- HfPt2S3Se3 [Cm], sheet, 2 layers: r2SCAN+D3(BJ) theoretical band gap 0.70 eV
- In2Al3P3Sb2 [R3m]: HSE theoretical band gap 0.29 eV
- KLi2AsBr6(11-20) [R-3], 6.7 Å slab: HSEsol theoretical band gap 3.76 eV
- ordered WS$_{1.5}$Te$_{0.5}$ [P2/m], two-dimensional (2D) nanosheet, 2-layer stack: HISS theoretical band gap 1.92 eV
- FeIr$_2$Ni [I$\bar{4}$m2], (100)-oriented surface, 5.5-Å-thick slab: HSE theoretical band gap 0.00 eV
- ordered InP$_{0.4}$As$_{0.4}$Sb$_{0.2}$ [Cm], (010)-oriented surface, 6.5-Å-thick slab: r²SCAN theoretical band gap 0.74 eV
- ordered CsZn0.75Cd0.25As [I-42m]: LDA theoretical band gap 0.00 eV
- Al$_3$IrPd$_2$Y$_3$ [P$\bar{6}$2m]: GGA-PBEsol theoretical band gap 0.00 eV
- Pd$_3$Sc$_2$Zr [P4/mmm], (110)-oriented surface, 9.1-Å-thick slab: HSE theoretical band gap 0.00 eV
- HfSnSe2Te2 [C2/m], (100) surface, 12.4 Å film: r2SCAN-L theoretical band gap 0.00 eV
- Cs3KTa3BiO12 [R-3m]: HSE theoretical band gap 1.03 eV
- As$_2$Zr$_3$, slab cut parallel to the (001) plane, approximately 10 Å thick, with Ta on the outermost Zr sites: HLE17 theoretical band gap 0.00 eV
- HfAu5 [C2/m], (010) surface, 7.9 Å film: GGA-PBEsol theoretical band gap 0.00 eV
- Ag$_2$BeS$_4$Sn [I$\bar{4}$], (100)-oriented surface, 14.1-Å-thick slab: HISS theoretical band gap 2.92 eV
- PtRhScSn [I$\bar{4}$m2]: PBEsol+DMFT theoretical band gap 0.00 eV
- Co$_5$Ru$_4$ [I4/mmm]: HSEsol theoretical band gap 0.00 eV
- HfMgO$_6$Y$_2$ [P2$_1$/c]: HSE theoretical band gap 6.50 eV
- SSb$_6$Se$_6$Te$_2$ [Cm]: LDA theoretical band gap 0.28 eV
- Mo$_2$O$_8$W [P$\bar{3}$m1]: LDA theoretical band gap 0.00 eV
- Mg$_4$MnPd$_5$ [P4/mmm]: r²SCAN (remark: not the ground state) theoretical band gap 0.00 eV
- Pt$_2$SnSr$_2$ [C2/c], (100)-oriented surface, 9.8-Å-thick slab: r2SCAN+SOC theoretical band gap 0.00 eV
- Zr4N4BrClI2 [Fmm2]: HSE06+D3 theoretical band gap 2.30 eV
- Ag$_3$Zn$_2$ [C2/m]: HSE12s theoretical band gap 0.00 eV
- Te2As2S [C2/m]: HSE06+D3(BJ) theoretical band gap 0.85 eV
- lanthanum oxychloride [P4/nmm]: PBE0 theoretical band gap 6.36 eV
- magnesium silicide [P$\bar{6}$2m], (10$\bar{1}$0)-oriented surface, 18.2-Å-thick slab: HSE theoretical band gap 0.00 eV [expt.: bulk Mg2Si (antifluorite, Fm-3m): band gap = 0.77 eV (0 K)]
- IrSiTa [Pnma], (110)-oriented surface, 6.5-Å-thick slab: HSE theoretical band gap 0.00 eV
- Y$_2$Zn$_3$Zr [P$\bar{3}$m1], (10$\bar{1}$0)-oriented surface, 12.6-Å-thick slab: AM05 theoretical band gap 0.00 eV
- CoLaN$_3$ [C2/m]: HSE theoretical band gap 1.39 eV
- Ir$_2$Si [Fm$\bar{3}$m]: HSE theoretical band gap 0.00 eV
- NiPt$_2$Ta [Pmmn], (100)-oriented surface, 11.0-Å-thick slab: r2SCAN+rVV10 theoretical band gap 0.00 eV
- Rb$_2$Se$_2$Te [Cmc2$_1$]: HSE theoretical band gap 1.57 eV